bimolecular surface reaction of Al(CH3)3Cl and MoCl4 adsorbates to Al(CH3)2Cl and Mo(CH3)Cl4 adsorbates on the (110) face of molybdenum
functional: harmonic transition-state theory on rev-vdW-DF2
remark: this method missed its lab check on barriers; a pose with a barely broken bond is lower; only an estimate, as no saddle converged; a reactant or product has no intact minimum
log10 of the forward rate constant in s⁻¹ at 200 °C, per site at unit coverages: 13.0
log10 of the forward rate constant in s⁻¹ at 300 °C, per site at unit coverages: 13.1
log10 of the forward rate constant in s⁻¹ at 400 °C, per site at unit coverages: 13.1

a-InGaZnO (In:Ga:Zn = 3:1:2), In atom (with a share of the trapped electrons; neighbours O at 2.07, 2.13, 2.27 and 2.34 Å; nearest metal In at 2.97 Å; 1.72 Å from the defect) at an O vacancy (charge 0; the missing O was bonded to 4 In; nearest metals In at 1.7 Å, In at 2.1 Å, In at 2.2 Å, In at 2.4 Å and Ga at 3.4 Å)
functional: LAK on r²SCAN geometries
remark: such values missed their lab check, which had only other elements; a learned potential made the glass; includes a lasting rearrangement of the glass; the sign means little, as η is near 1
nuclear quadrupole interaction constant C_Q(¹¹⁵In): -308 MHz
EFG asymmetry parameter η: 0.88

intermediate of the gas-phase ligand exchange MoHCp(CO)3 + AlH3 → MoH2(CO)3 + AlH2Cp, total spin 0, having both the existing and the new bonds
functional: r²SCAN-D4//ωB97X-D3(BJ)
remark: not checked against measurements
enthalpy minus the summed enthalpies of the isolated reactants, all at 298 K: -23.9 kJ mol⁻¹

gaseous [InI3]2, name: indium triiodide dimer
functional: PBE0-D3(BJ)//ωB97X-D3(BJ)
remark: not checked against measurements
ionization energy without geometry relaxation: 8.73 eV
adiabatic ionization potential with rearrangement of the cation: 8.28 eV
electron affinity E(optimized neutral) − E(optimized anion): 2.76 eV

cubic ZrN, missing N atom (VN)
functional: DFT-r2SCAN
remark: not checked against measurements
relaxation volume: 0.3 Å^3
rate of change of formation energy with (001) in-plane biaxial tensile strain: -7 meV/%
formation energy change per unit tensile strain under [100] uniaxial stress: -3 meV/%

HCl + GeF3(OSiH3) → SiH3(OH) + GeF3Cl (in water), in pure water, 1 M undissociated molecules, continuum solvation only
functional: PBE0-D3(BJ)/SMD//B3LYP-D4
remark: checked against only a few measurements
reaction Gibbs energy Δ_rG at 25 °C: -21.0 kJ mol⁻¹

Zr5Sn3B (P63/mcm), r2SCAN structure
functional: DFT-PBEsol
resistivity–mean free path product for transport along a, constant-λ approximation: 43.9 ×10⁻¹⁶ Ω m²
product of bulk resistivity and electron mean free path for current along c, with constant mean free path: 11.9 ×10⁻¹⁶ Ω m²
constant-mean-free-path ρλ (harmonic mean over the three principal axes): 23.1 ×10⁻¹⁶ Ω m²

hafnon (HfSiO4), N substituting for O neighboring a missing O atom (NO–VO), charge 0, spin 1/2, about Cs symmetry, nucleus: N with 1 Si at 1.63 Å and 2 Hf at 2.11 Å, part of the defect, 1.63 Å from the atom with the most spin
functional: r²SCAN on HSE06 geometries
remark: this charge is never the stable one; in a test radical the isotropic part was over 25% off the all-electron value
¹⁴N Fermi contact hyperfine constant: 19.6 MHz
nitrogen-14 anisotropic hyperfine parameter (A∥ − a)/2: 6.70 MHz